First-principles data

formula; space group; theory; cell volume per atom [Å³/atom]
V5Tl; Cmmm; r2SCAN; 14.7